r²SCAN+rVV10 gives the reaction P-O + HBr → P-Br + H-O of one molecule with one P-O bond in P-doped amorphous SiO2 (PSG) with eight Si atoms for every P atom (simulation cell Si₃₂P₄O₇₄) (at one 1.58 Å bond picked for a low transition state and for a low product, with the attacked P bonded to 4 O, and the leaving O to 1 P and 1 Si at an angle of 143° to the bond, with the molecule beside it, before it reacts) (remark: the glass is a bond-switching model) a Bader charge on the attacked P atom of 3.80 e, a leaving O Bader charge of -1.60 e, a Bader charge of the bromine from the molecule of -0.50 e and a net atomic charge of the transferred H from Bader analysis of 0.45 e.